DFT results

the reaction Mo(CH3C(CH2)(CH3)N)((CH3)3CN)* → Mo((CH3)3CN)* + CH3C(CH2)(CH3)N* on Si-terminated Mo5Si3(110) by rev-vdW-DF2 -> stretched Mo-N bond length in the TS geometry (bond breaking) 2.86 Å, abs(ν_imag) at the TS, rigid slab 136 cm⁻¹, q_ads(TS), net Bader charge -1.70 e, zero-point energy correction to the forward activation energy -0.07 eV